HSE06 ΔSCF on r2SCAN+rVV10 geometries predicts that an O atom (bonded to H and C, and to Ga of the surface; donating an H bond to O) of intact adsorbed hexafluoroacetylacetone (enol) on clean β-Ga₂O₃(010) surface (at a coverage of 0.73/nm²) (remark: not checked against measurements; the surface is metastable, as it has a lower form; at best metastable, as a reacted form is lower; a bond of the surface opens) has a core-electron binding-energy shift of O 1s relative to O bonded to H and C in Hhfac vapour of -0.90 eV.
PBEsol ΔSCF on r2SCAN geometries gives Sn on Hf's site next to Sn on Hf's site in monoclinic HfO2 in P21/c (charge -2, atom: O with 2 Sn at 1.98 to 2.17 Å and 1 Hf at 2.06 Å, 2.0 Å from the defect) (remark: such values missed their lab check) an O 1s binding energy shift with respect to the corresponding site in the pristine bulk of -0.58 eV and an O 1s core-level binding energy shift relative to the average over O sites in the perfect crystal of -0.81 eV.
r2SCAN ΔSCF gives an O atom (neighbours Ga at 1.85 Å (which has 4 O), Ga at 1.89 Å (4 O), Ga at 2.05 Å (5 O); 2.8 Å from the defect) at an O vacancy (charge +2; the missing O was bonded to 1 In and 2 Ga; nearest metals In at 2.1 Å, Ga at 2.2 Å, Ga at 2.4 Å, Ga at 3.0 Å and Ga at 3.7 Å) in a-InGaO (In:Ga = 1:2) (remark: not checked against measurements; a learned potential made the glass; includes a lasting rearrangement of the glass; without the cell's charged background, about 0.2 eV higher per unit of positive charge) an O 1s chemical shift in binding energy, referenced to the average of all O sites in the defect-free film of 0.31 eV.
PBEsol ΔSCF on HSE06 geometries predicts that an O atom (bonded to 4 Hf at 2.11 to 2.69 Å; 2.5 Å from the defect's centre; 2.7 Å into the amorphous HfO2 from the interface) at interstitial O (charge 0; 1.8 Å into the amorphous HfO2 from the interface) in a stack of amorphous HfO2 on amorphous SiO2 (remark: atoms' shifts narrowly missed their lab check; one small model of the interface; includes a wider rearrangement of the stack; atoms move off their sites) has an O 1s chemical shift relative to the same atom in the absence of the defect of 0.21 eV, an initial-state contribution to the O 1s core-level shift relative to the same atom without the defect of 0.18 eV and a final-state component of the O 1s CLS vs. the same atom in the defect-free cell of 0.03 eV.